Calculated properties

amorphous-phase In2O3, O atom (bonded to 4 In; 3.58 Å from the defect) at interstitial H (charge -1; as H on metal; nearest metals In at 1.9 Å, In at 2.0 Å, In at 2.9 Å, In at 3.1 Å and In at 3.1 Å) | HSE06 on r²SCAN geometries (remark: such values missed their lab check; a learned potential made the glass; usually not the lowest form at this charge) | quadrupole coupling C_Q of ¹⁷O 2.90 MHz
Mn-doped antipolar orthorhombic Pbca ZrO2 with 3.12% Mn on the cation sites and 1.56% charge-compensating O vacancies on the O sites, stress-free, one quasi-random Zr31MnO63 cell | HSE06 on r²SCAN+rVV10 geometries (remark: not checked against measurements) | energy relative to the polar Pca21 phase -5.2 meV per formula unit
adsorbate-free Ru(0001), C atom (bonded to 3 H and C) of intact adsorbed EtCOOH, coverage 0.99 per nm² | r²SCAN ΔSCF on r²SCAN+rVV10 geometries (remark: its lab check passed, but had no case like this; the hole is probably overscreened in this small cell) | core-level C 1s binding energy (from the Fermi level, calibrated to one measured line) 285.49 eV
reduced-density amorphous InGaZnO4 (ρ = 5.53 g cm⁻³), O atom (bonded to 2 Ga and 1 Zn at 1.87 to 1.99 Å), defect-free, quenched sample 8 | r²SCAN with semicore states (remark: such values missed their lab check; a learned potential made the glass; the sign means little, as η is near 1) | quadrupole coupling C_Q of ¹⁷O 4.42 MHz